compound & symmetry & theory & bulk modulus [GPa] \\
\hline
In$_2$Ga$_2$N$_3$Sb & Pm, No. 6 & PET-OMat-S (machine-learned potential) & 89 \\
BaSi4O9 & C2 & MACE-MPA-0 (machine-learned potential) & 142 \\
YCuSe2 & C2/m & GGA-PBEsol & 57 \\
WPtAu & P4/nmm, No. 129 & r²SCAN & 222 \\
CaTiPd$_2$ & P4/mmm, No. 123 & MACE-MPA-0 (machine-learned potential) & 77 \\
BaWS$_4$ & I4$_1$/a, No. 88 & PET-MAD-S 1.6 (machine-learned potential) & 33 \\
Zr$_4$PbGe & Imma, No. 74 & GGA-PBEsol & 113 \\
MgCdZn$_2$O$_4$ & P3m1, No. 156 & GGA-PBEsol & 124 \\
SnSi$_3$GeO$_9$ & C2, No. 5 & HISS & 120 \\
Y$_5$Zn & P4/mmm, No. 123 & SevenNet-0 (machine-learned potential) & 46 \\
CaPtO3 & Cmcm & PET-OMAD-S (machine-learned potential) & 158 \\
Na2AgCuTe2 & P-6m2 & GGA-PBEsol & 33 \\